Simulation summary

According to r²SCAN, a Zn atom (bonded to 4 O; 3.91 Å from the defect) at interstitial H (charge -1; as H on metal; nearest metals In at 1.8 Å, Ga at 2.7 Å, Zn at 2.8 Å, Ga at 3.1 Å and In at 3.3 Å) in amorphous InGaZnO4 of low density (4.75 g/cm³) (remark: such values missed their lab check; a learned potential made the glass; usually not the lowest form at this charge) has a ⁶⁷Zn NQCC (C_Q) of -28.6 MHz and a η_Q of 0.73.